Computed values

DFT-r2SCAN predicts that Al on the Y site paired with Si on the Y site in C-type Y2O3 (net charge -1, on 6-fold Y (Y–O distance 2.28 Å) and 6-fold Y (Y–O distances 2.25 to 2.33 Å) sites) (remark: such values missed their lab check, which had only other elements) has an initial-state Y 3d BE shift vs. pristine bulk (one atom, 5.4 Å from defect center) of -0.07 eV.